Crystal  Symmetry  Method  Remark  Result  experiment
MnNiSi  P4/nmm  r2SCAN+rVV10  -  E_form -0.5 eV per atom  -
SnO  Pca21  HSE06  -  calculated minimum direct band gap 3.00 eV  SnO (P4/nmm): smallest direct gap = 2.27 eV
YCrV2O6  C2/c, No. 15  GGA-PBE  -  ρ 5.00 g/cc; energy relative to competing phases 123 meV/atom; cohesive energy E_c 6.22 eV per atom  -
SrGeIrO6  P312, No. 149  HSE06  -  average volume per atom 13 Å³ per atom  -
Lu5Y2Ir2S2  Imm2, No. 44  GGA-PBE  -  average volume per atom 23 Å³ per atom  -
NaBa3NbO6  R-3c, No. 167  r2SCANh  -  net spin moment 0.0 Bohr magnetons per atom  -
Ba2InGaO5  Imma, No. 74  r²SCAN  -  net spin moment 0.0 Bohr magnetons per atom  -
La4Mn3O12  I4/m, No. 87  GGA-PBE  -  ρ 6.57 g/cc; energy relative to competing phases 68 meV/atom; cohesive energy E_c 6.07 eV per atom  -
RbTi3O5N  C2/m  r2SCAN+rVV10  -  E_form -2.9 eV per atom  -
CuCo2O4  I41/amd  r²SCAN  -  calculated minimum direct band gap 0.34 eV  CuCo2O4 (spinel, Fd-3m): optical gap = 1.38 eV (powder, direct transition, 32 nm crystallites, diffuse reflectance)
Zr2TaTe2  I4/mmm, No. 139  GGA-PBE  -  ρ 8.12 g/cc; energy relative to competing phases 111 meV/atom; cohesive energy E_c 5.69 eV per atom; Fermi-level density of states 0.47 per eV per atom  -
UIr2Si2  I4/mmm, No. 139  r²SCAN  -  ρ 13.64 g/cc; energy relative to competing phases -98 meV/atom; cohesive energy E_c 6.79 eV per atom; Fermi-level density of states 0.38 per eV per atom  -
Dy2SeSCl2  Pmm2, No. 25  vdW-DF3-opt2  -  E_form -2.2 eV per atom  -
CuFe2(CN)3  Cmc2_1, No. 36  r²SCAN  -  net spin moment 0.7 Bohr magnetons per atom  -
LiMg3Mn2H12  R-3m, No. 166  r²SCAN  -  E_form -0.2 eV per atom  -
NaIrSn4  I4/mcm, No. 140  r²SCAN  -  E_form -0.2 eV per atom  -
D019 ZrNi3  P6_3/mmc, No. 194  GGA-PBE  -  E_form -0.5 eV per atom  -
NaNi3O6  C2/m, No. 12  r²SCAN  the magnetic order is undecided  largest atomic magnetic moment 0.81 Bohr magnetons; magnetisation μ_0M 0.00 T; ferromagnetic stabilization energy relative to the lowest competing magnetic order -1 meV per magnetic atom  -
Ba2HfZrO6  Fm-3m, No. 225  r²SCAN  -  net spin moment 0.0 Bohr magnetons per atom  -
GdGaAl  P6_3/mmc, No. 194  GGA-PBE  -  ρ 6.62 g/cc; energy relative to competing phases 14 meV/atom; cohesive energy E_c 3.83 eV per atom; Fermi-level density of states 0.41 per eV per atom  -
Li2Tl  Cmcm, No. 63  GGA-PBE  -  E_form -0.2 eV per atom  -
Mg(OH)2·H2O  P1, No. 1  r2SCAN+D3  -  average volume per atom 7 Å³ per atom  -
GeHCl3  P2_1/c, No. 14  r2SCAN+D4  -  E_form -0.9 eV per atom  -
vanadium(IV) oxyfluoride  P3_121, No. 152  GGA-PBE  -  net spin moment 0.0 Bohr magnetons per atom  -
Ba2BeBiN  P2_1/m, No. 11  HSE06  relaxed again into space group Cmcm, with a volume 11% larger than its try's  bulk modulus calculated with the HSE06 hybrid functional 22 GPa; G_HSE06 8 GPa; E (HSE06) 21 GPa  -
Li2Ag2O3  I-4m2, No. 119  r²SCAN  -  average volume per atom 12 Å³ per atom  -
SmAg4In2  I4/mmm, No. 139  r²SCAN  4f moments left out  net spin moment 0.0 Bohr magnetons per atom  -
CeCuNTe  P4/nmm, No. 129  HSE06  -  calculated energy band gap 0.8 eV  -
KLaVO4  P4/nmm  r2SCAN+rVV10  -  largest atomic magnetic moment 0.68 Bohr magnetons; magnetisation μ_0M 0.00 T; ferromagnetic stabilization energy relative to the lowest competing magnetic order -46 meV per magnetic atom  -
Mg6Ni23  Fm-3m  r²SCAN  -  E_form 0.0 eV per atom  -
magnesium diiodide  Fd-3m, No. 227  an optimally tuned hybrid (PBE-based, with a spin-orbit correction)  -  calculated direct–fundamental bandgap difference (optimally tuned hybrid functional) 0.00 eV  -
BaPb2IF5  P4/nmm  r2SCAN+rVV10  -  modulus of elasticity in shear 19 GPa; Young's modulus 49 GPa  -